With PBEsol ΔSCF on r2SCAN geometries, we obtain for substitutional Ge on the Y site paired with substitutional Zr on the Y site in cubic yttrium sesquioxide [Ia-3] (charge -2, on the Y site with 6 O at 2.25 to 2.33 Å and the Y site with 6 O at 2.28 Å, atom: Ge with 2 O at 1.99 to 2.04 Å, part of the defect) (remark: such values missed their lab check) a Ge 2p binding energy minus that of germanium substituting for yttrium in charge state +1 of -3.55 eV.
With harmonic transition-state theory on optB88-vdW//rev-vdW-DF2, we obtain for the reaction Si3H8* → SiH3SiH2* + SiH3* on Si-terminated C54-TiSi2(111) precovered with 5.9 I per nm² (1.36 nm² cell) (remark: the same calculation in rev-vdW-DF2 missed its lab check on clean surfaces' barriers; it may split as it lands; the layer has a lower arrangement that the search missed; the layer rearranges into a higher form than its reference, and a lower one may exist) a log10 of the forward rate constant in s⁻¹ at 200 °C of -5.6, a log10 of the forward rate constant in s⁻¹ at 300 °C of -2.8 and a log10 of the forward rate constant in s⁻¹ at 400 °C of -0.9.
With LAK with a full core hole on r2SCAN geometries, we obtain for an O atom (neighbours Zn at 1.99 Å (which has 4 O), Zn at 2.08 Å (4 O), In at 2.10 Å (5 O), In at 2.19 Å (6 O)) in low-density non-crystalline InGaZnO4 (mass density 5.24 g/cm³) (quenched, defect-free, sample ID 6, 1 eV broadening applied, energy calibrant: measured ZnO peak) (remark: such values missed their lab check; a learned potential made the glass) an O K-edge XANES onset energy at σ = 0.25 Mb of 531.96 eV, an O K-edge XAS centroid (528–548 eV) of 538.31 eV, an energy of the 1st of 2 peaks in the oxygen K-edge X-ray absorption spectrum of 534.3 eV and an absorption peak position E_peak at the O K edge (peak 2 of 2) of 538.9 eV.
With RPBE, we obtain for Ag segregated at the Σ3 (112)[1-10] symmetric tilt grain boundary in fcc Ir (A = 0.72 nm² per solute) (remark: only its sign in r2SCAN was checked against measurements) a change in Griffith work of interfacial separation per solute atom (Rice-Wang, negative if embrittling), solute kept at the site where cleavage finds it of -0.49 eV.
With HSE06, we obtain for extra F atom at an interstitial site near the amorphous HfO2/amorphous InGaZn4O7 interface (0.4 Å inside a-InGaZn4O7 from interface 2, Hf coordination number 2 (q = +1) and 1 (q = -1)) (remark: one site in one model; a metastable level; the glass itself may hold the carrier; includes a wider rearrangement of the stack; the defect moves or rebonds away from this site; not converged with the cell's size; its depth differs with its charge; this method missed its lab check) a trap energy ET − EV for the 0/-1 transition, with respect to the a-InGaZn4O7 valence band of 0.91 eV, a trap level (0/-1) below EC of a-InGaZn4O7 of 1.57 eV, a trap energy ET − EV for the 0/-1 transition, with respect to the a-HfO2 valence band of 0.93 eV and a trap level (0/-1) below EC of a-HfO2 of 4.63 eV.
With r2SCAN, we obtain for an O atom (bonded to 2 Ga and 1 Zn; 3.23 Å from the defect) at an O vacancy holding two H (charge +2; as one H on metal and a hydroxyl; the missing O was bonded to 2 Ga and 1 Zn; nearest metals Ga at 1.6 Å, Zn at 2.7 Å, Ga at 2.8 Å, Ga at 2.8 Å and Ga at 3.1 Å) in amorphous In-Ga-Zn oxide (In:Ga:Zn = 1:2:1) (remark: such values missed their lab check; a learned potential made the glass) a ¹⁷O quadrupolar coupling constant C_Q of 5.47 MHz and an electric-field-gradient (EFG) asymmetry η of 0.57.
Calculations on an O atom (bonded to 2 In and 1 Ga; to 2 In and 2 Ga without the defect; 3.25 Å from the defect) at interstitial H (charge +1; as a hydroxyl; nearest metals In at 2.6 Å, Ga at 2.6 Å, In at 2.7 Å, In at 2.8 Å and In at 3.5 Å) in amorphous In-Ga-O with In:Ga = 2:1 with r2SCAN (remark: such values missed their lab check; a learned potential made the glass) yield a ¹⁷O quadrupolar coupling constant C_Q of 3.33 MHz and an electric-field-gradient (EFG) asymmetry η of 0.25.
Calculations on substitutional Zn on the Al site paired with interstitial H in sapphire (aluminum(III) oxide) (charge +2, spin 1, about C1 symmetry, nucleus: Zn with 3 O at 1.86 to 1.89 Å, part of the defect, 3.12 Å from the atom with the most spin) with HSE06 (remark: the isotropic part lacks core polarization) yield a smallest-magnitude principal value of the ⁶⁷Zn hyperfine tensor of 0.07 MHz, a middle ⁶⁷Zn A-tensor principal value (ordered by magnitude) of -0.18 MHz and a largest-magnitude principal value of the ⁶⁷Zn hyperfine tensor of -0.25 MHz.